First-principles data

Pd17Ba2 (space group #166), (10-11)-oriented surface, sites: 1
functional: RPA, on RPBE's structures
RPA adsorption energy of O: 0.80 eV

fct iron platinum, (101)-oriented surface, sites: 1
functional: RPA, on RPBE's structures
RPA adsorption energy of O: 0.26 eV

D019 Fe3Sn (space group P63/mmc), (0001) surface, sites: 1
functional: RPA, on RPBE's structures
RPA adsorption energy of O: -0.21 eV

La2Rh3Ge (space group R-3m), (11-23) surface, sites: 1
functional: RPA, on RPBE's structures
RPA adsorption energy of O: -2.20 eV

RhNiTe4 (space group #12), (31-1)-oriented surface, sites: 2
functional: RPA, on RPBE's structures
RPA adsorption energy of O: 2.10 eV

Nb3CP (space group #63), (110)-oriented surface, sites: 1
functional: RPA, on RPBE's structures
RPA adsorption energy of O: -2.69 eV